Calculations on V$_2$ReCuAs$_2$ (space group Imma) with PET-MAD-S 1.6 (machine-learned potential) (remark: doubtful: the cell and its end members may not have kept one structure) yield a formation energy referenced to the P4/nmm phases of VCuAs and VReAs of -17.72 meV/atom.